## Cu(111) (clean surface), reaction Hf(NMe2)4 → C8H23HfN4* + H* (by C-H scission; Hf(NMe2)4 = tetrakis(dimethylamido)hafnium) at a full inhibitor layer of 1,3-diisopropylimidazol-2-ylidene (bound by IiPr → IiPr*; 1.3 per nm²), surface cell area 1.48 nm², p = 10 Pa
transition-state theory on r2SCAN+rVV10 results
remark: not checked against measurements; assumes that the H is carried off; with estimated vibrations
log10(r_net / s⁻¹) per site at 150 °C, competing reactions neglected: -11.9
log10(r_net / s⁻¹) per site at 250 °C, competing reactions neglected: -10.7
log10(r_net / s⁻¹) per site at 350 °C, competing reactions neglected: -9.8

## bare TiN(100), reaction MoO2(acac)2 → MoO2(acac)* + acac* (MoO2(acac)2 = bis(acetylacetonato)dioxomolybdenum), 1.78 nm² cell, gas at 10 Pa
transition-state theory on rev-vdW-DF2//r2SCAN+rVV10 results
remark: this method missed its lab check on sticking probabilities; a higher saddle may lie on the way; crowded by its periodic images; the adsorbed molecule has a nearly broken bond; the product can fall back, so it assumes a further step that takes 1 s; the saddle may be that of another motion
log10(r_net / s⁻¹) per site at 150 °C, competing reactions neglected: -5.6
log10(r_net / s⁻¹) per site at 250 °C, competing reactions neglected: -4.4
log10(r_net / s⁻¹) per site at 350 °C, competing reactions neglected: -3.6
log10(r_net / s⁻¹) per site at 450 °C, competing reactions neglected: -3.1

## bare W(110), reaction W-[C4H11Si]* + HfCl4 → W-HfCl3* + [C4H11Si]Cl at a full inhibitor layer of butylsilane (bound by SiH3(nBu) → SiC4H11* + ½ H2; 4.7 per nm²), 1.48 nm² cell, gas at 10 Pa
transition-state theory on r2SCAN+rVV10 results
remark: not checked against measurements; from a constrained structure, not a true saddle; the final products' energy is unknown; with estimated vibrations
log10(r_net / s⁻¹) per site at 150 °C, competing reactions neglected: -34.6
log10(r_net / s⁻¹) per site at 250 °C, competing reactions neglected: -28.3
log10(r_net / s⁻¹) per site at 350 °C, competing reactions neglected: -23.9

## dried non-crystalline SiO2 featuring exposed, strained Si sites and free OH groups at an areal density of 1.4 nm⁻², reaction [C6H5N]H* + Ru(EtCp)2 → [C6H5N]Ru(EtCp)* + EtCpH (Ru(EtCp)2 = bis(ethylcyclopentadienyl)ruthenium) at a full inhibitor layer of aniline (bound by aniline → C6H6N* + H*; 1.4 per nm²), surface cell area 1.45 nm², p = 10 Pa
transition-state theory on r2SCAN+rVV10 results
remark: not checked against measurements; one patch of a glass that a learned potential made; the slab has a lower form; with estimated vibrations
log10(r_net / s⁻¹) per site at 150 °C, competing reactions neglected: -26.9
log10(r_net / s⁻¹) per site at 250 °C, competing reactions neglected: -22.4
log10(r_net / s⁻¹) per site at 350 °C, competing reactions neglected: -19.3

## hydroxylated h-La2O3(0001) with 10.0 OH nm⁻², reaction O-H* + Hf(NMe2)4 → O-Hf(NMe2)3* + HNMe2 (Hf(NMe2)4 = tetrakis(dimethylamido)hafnium) at a full inhibitor layer of aniline (bound by aniline + OH* → C6H6N* + H2O; 3.3 per nm²), less one molecule per cell,, surface cell area 1.20 nm², p = 10 Pa
transition-state theory on optB88-vdW//r2SCAN+rVV10 results
remark: not checked against measurements; the slab has a lower form; the surface has many forms, and lower ones may exist; with estimated vibrations
log10(r_net / s⁻¹) per site at 150 °C, competing reactions neglected: -7.0
log10(r_net / s⁻¹) per site at 250 °C, competing reactions neglected: -6.8
log10(r_net / s⁻¹) per site at 350 °C, competing reactions neglected: -6.7

## amorphous HfO2 with 6.7 OH per nm², reaction [C2H5O]* + Hf(NEtMe)4 → NEtMe* + [C2H5O]Hf(NEtMe)3 (Hf(NEtMe)4 = tetrakis(ethylmethylamido)hafnium) at a full inhibitor layer of ethanol (bound by EtOH + OH* → C2H5O* + H2O; 5.9 per nm²), less one molecule per cell,, 1.19 nm² cell, gas at 10 Pa
transition-state theory on r2SCAN+rVV10 results
remark: not checked against measurements; crowded by its periodic images; from a constrained structure, not a true saddle; one patch of a glass that a learned potential made; the separated products may be too high; with estimated vibrations
log10(r_net / s⁻¹) per site at 150 °C, competing reactions neglected: -18.2
log10(r_net / s⁻¹) per site at 250 °C, competing reactions neglected: -15.6
log10(r_net / s⁻¹) per site at 350 °C, competing reactions neglected: -13.8

## Ru(0001) (clean surface), reaction RuO4 → RuO3* + O* at a full inhibitor layer of 1-hexyne (bound by BuCCH → C6H9* + ½ H2; 6.3 per nm²), less one molecule per cell,, surface cell area 1.57 nm², p = 10 Pa
transition-state theory on optB88-vdW//r2SCAN+rVV10 results
remark: not checked against measurements; a structure isn't fully relaxed; from a constrained structure, not a true saddle; the adsorbed precursor is ionized, so this holds only at about one per cell; the inhibitors move aside, over an unknown barrier; the top may be a constrained point on the way into the layer; with estimated vibrations
log10(r_net / s⁻¹) per site at 150 °C, competing reactions neglected: 4.3
log10(r_net / s⁻¹) per site at 250 °C, competing reactions neglected: 4.0
log10(r_net / s⁻¹) per site at 350 °C, competing reactions neglected: 3.0

## amorphous Al2O3 with 7.2 OH/nm², reaction MoCl5 → MoCl4* + Cl* at a full inhibitor layer of trimethoxy(phenyl)silane (bound by SiPh(OMe)3 + H* → SiC8H11O2* + CH4O; 1.8 per nm²), surface cell area 1.11 nm², p = 10 Pa
transition-state theory on HSE06-D3(BJ)//r2SCAN+rVV10 results
remark: not checked against measurements; from a constrained structure, not a true saddle; in the adsorbed product the ligand only bridges to the surface; no saddle was found; one patch of a glass that a learned potential made; the product can fall back, so it assumes a further step that takes 1 s; the slab has a lower form; with estimated vibrations
log10(r_net / s⁻¹) per site at 250 °C, competing reactions neglected: -4.1
log10(r_net / s⁻¹) per site at 400 °C, competing reactions neglected: -6.3
log10(r_net / s⁻¹) per site at 550 °C, competing reactions neglected: -7.6